- La$_{5}$GeSe$_{4}$ (space group I4/m): r2SCAN+rVV10 V/N 28.7 Å^3/atom
- PtY$_{4}$Te$_{2}$Se (space group P2/m): r2SCAN+rVV10 V/N 26.9 Å^3/atom
- Pu$_{2}$LiNa$_{3}$S$_{6}$ (space group C2/m): r²SCAN V/N 22.3 Å^3/atom
- VInSe$_{2}$ (space group Cm): r2SCAN+rVV10 V/N 23.5 Å^3/atom
- AlPd$_{2}$MgSr$_{2}$ (space group Ibam): r²SCAN V/N 25.0 Å^3/atom
- PdSr$_{2}$Ba (space group Pnna): r²SCAN V/N 46.5 Å^3/atom
- Ag2Cu3F10 (space group C2/m): r²SCAN V/N 11.9 Å^3/atom
- CaAu2GaGe (space group P4/nmm): r²SCAN V/N 20.3 Å^3/atom
- SnRu$_{2}$Ge (space group P4/mmm): r²SCAN V/N 15.1 Å^3/atom
- BiMgSc$_{2}$ (space group P4/mmm): r²SCAN V/N 23.8 Å^3/atom
- Ni$_{3}$Cu$_{2}$Se$_{8}$ (space group C2/m): r²SCAN V/N 18.5 Å^3/atom
- NbRbCsCl$_{6}$ (space group P-31c): r2SCAN+rVV10 V/N 34.7 Å^3/atom